DFT results

We ran LDA on a bilayer of BiTeBr (Te-Bi-Br from the bottom) on BiTeBr (Br-Bi-Te from the bottom) in AcB CbA stacking (site letters run upward through the stack, cations lowercase and anions uppercase) (remark: not checked against measurements) and found that its theoretical E_gap is 1.16 eV.
We ran r2SCAN on vacancy-compensated Pr-doped Pca2₁ Hf0.5Zr0.5O2, Pr on 6.25% of cation sites and vacancies on 1.56% of O sites (zero stress, single Hf15Zr15Pr2O63 SQS cell, homogeneous polarization switching with polar and spacer layers interchanged) (remark: not checked against measurements; the saddle didn't fully converge; the band's highest image may be no saddle; another path to the same state is lower) and found that its transition-state energy for polarization switching, relative to the initial polar state is 66.1 meV per formula unit.